DFT results

| Crystal | System | Method | Remark | Stable charge from the valence band maximum to the conduction band minimum of Si0.5Ge0.5 [e] |
|---|---|---|---|---|
| interstitial O near the interface of SiO2 on Si0.5Ge0.5(001) strained to Si | 1.0 Å into the Si0.5Ge0.5 from interface 2, bonded to 2 Si at charge 0 | HSE06 hybrid DFT | one site in one model; shallow levels aren't counted | 0.00 |